Simulation summary

With DFT-r2SCAN, we obtain for Cr3 Ge3 Hf1 Ti2 (space group No. 38) an average volume per atom of 16 A^3/atom.
Calculations on Al3 Mg2 Mn1 (space group No. 166) with DFT-r2SCAN yield a total magnetic moment per atom of 0.0 μ_B/atom.
With optB86b-vdW, we obtain for Al1 In1 S2 (space group No. 156) a ΔH_f of -0.8 eV atom⁻¹.
Calculations on Cs3FeI5 (space group Cmmm) with r2SCAN+U+rVV10 yield a bulk modulus B of 11 GPa.
Calculations on O1 Sr1 Zn1 (space group No. 12) with DFT-r2SCAN yield a calculated bandgap energy of 0.0 eV.
Calculations on Au1 Ge1 P1 (space group No. 198) with DFT-HSE06 yield a calculated bandgap energy of 0.0 eV.
Calculations on the (100) surface plane of Lu1 N3 Re1 (space group No. 62) with DFT-r2SCAN yield an electron work function of 4.2 eV.
With r2SCAN+rVV10, we obtain for LaVS4 (space group P-1) a ΔH_f of -1.6 eV atom⁻¹.
Calculations on As2 Cd1 Rb1 Ti1 (space group No. 59) with DFT-r2SCAN yield an average volume per atom of 27 A^3/atom.
With r2SCAN+U, we obtain for Cu3 Fe1 Ga1 O9 Rh3 (space group No. 156) a bulk modulus B of 192 GPa.
Calculations on CaFeRuO4 (space group P63mc) with r2SCAN+U (remark: the magnetic order is undecided) yield a maximum on-site magnetic moment of 3.78 μB and a J_s of 0.00 T.
Calculations on C2 Pt1 S2 Sr5 (space group No. 156) with DFT-r2SCAN yield a ΔH_f of -1.2 eV atom⁻¹.
Calculations on the (100) surface plane of Co4 Fe1 Pb1 Y12 (space group No. 71) with DFT-r2SCAN yield an electron work function of 2.9 eV.
Calculations on the (010) surface of Sr2AlGeRu2O10 (space group P2/c) with DFT-r2SCAN yield a specific surface energy of 1.3 J/m2.
With r2SCAN+rVV10, we obtain for the (110) surface plane of Bi1 Li1 Se2 (space group No. 227) a specific surface energy of 0.5 J/m2.
Calculations on Al1 As1 Fe6 O20 Ti4 (space group No. 5) with r2SCAN+U yield a calculated bandgap energy of 1.0 eV.
Calculations on Cr1 Ge4 (space group No. 51) with DFT-r2SCAN yield a calculated density of 5.46 g/cc, an energy relative to competing phases of 57 meV atom⁻¹, an energy of cohesion of 3.75 eV atom⁻¹ and a Fermi-level density of states of 0.11 per eV per atom.
With DFT-r2SCAN, we obtain for the (110) surface plane of H18 Li4 Mn3 W2 (space group No. 44) (spin-restricted) a specific surface energy of 0.5 J/m2.
Calculations on As2 Au2 Ba1 Ca1 (space group No. 58) with r2SCAN+rVV10 yield an average volume per atom of 25 A^3/atom.
With DFT-r2SCAN, we obtain for MgVCrCuZnSn (space group C2/m) a total magnetic moment per atom of 0.0 μ_B/atom.
Calculations on B1 Sr2 (space group No. 10) with DFT-r2SCAN yield a ΔH_f of -0.2 eV atom⁻¹.
With DFT-r2SCAN, we obtain for Cu5 Ir3 (space group No. 123) a calculated density of 14.78 g/cc, an energy relative to competing phases of 32 meV atom⁻¹, an energy of cohesion of 5.07 eV atom⁻¹ and a Fermi-level density of states of 0.50 per eV per atom.
Calculations on Ag2 As4 Si1 Zn3 (space group No. 51) with DFT-r2SCAN yield a total magnetic moment per atom of 0.0 μ_B/atom.
With DFT-r2SCAN, we obtain for Ag2 B1 Ga1 O4 (space group No. 7) a ΔH_f of -1.5 eV atom⁻¹.
Calculations on Fe3Co3Rh2 (space group Amm2) with DFT-r2SCAN yield a calculated density of 9.25 g/cc, an energy relative to competing phases of 60 meV atom⁻¹, an energy of cohesion of 5.00 eV atom⁻¹ and a Fermi-level density of states of 0.57 per eV per atom.
Calculations on F8 Ge1 Ir1 (space group No. 5) with r2SCAN+rVV10 (remark: the magnetic order is undecided) yield a total magnetic moment per atom of 0.0 μ_B/atom.
Calculations on KMnMoO4F (space group C2/c) with DFT-HSE06 yield a calculated bandgap energy of 4.2 eV.
Calculations on Dy2 Mn3 Si1 (space group No. 166) with DFT-r2SCAN yield an average volume per atom of 19 A^3/atom.
Calculations on the (0001) surface plane of 2H-MoSe2 with r2SCAN+rVV10 yield a valence band maximum below the vacuum level of 5.4 eV.
Calculations on Be1 Ge5 Mn6 Nb6 (space group No. 189) with r2SCAN+rVV10 (remark: the magnetic order is undecided) yield a total magnetic moment per atom of 0.0 μ_B/atom.
With r2SCAN+rVV10, we obtain for O6 Rh1 Sc3 (space group No. 148) a total magnetic moment per atom of 0.0 μ_B/atom.
Calculations on Co2 Er2 Fe15 (space group No. 166) with DFT-r2SCAN (remark: 4f moments left out) yield a maximum on-site magnetic moment of 2.83 μB, a J_s of 1.91 T, an abs((N_↑ − N_↓)/(N_↑ + N_↓)) at E_F of 43 % and a FM stabilisation energy against the most favourable competing order of 211 meV per magnetic atom.